Simulation summary

1. TiHfSi₄ [F222]: r2SCAN a-axis lattice constant 4.912 Å, unit cell dimension b 8.422 Å, c-axis length 8.727 Å, crystallographic density Dx 6.232 g/cm^3, average nearest-neighbor distance 2.583 Å, distance from silicon to the closest atom in its first coordination shell 2.563 Å
2. MoBaF₆ [R-3]: PBEsol a-axis lattice constant 6.364 Å, c-axis length 15.63 Å, crystallographic density Dx 3.155 g/cm^3, average nearest-neighbor distance 2.032 Å, distance from fluorine to the closest atom in its first coordination shell 1.957 Å, maximum distance from F to its first-shell neighbors 1.957 Å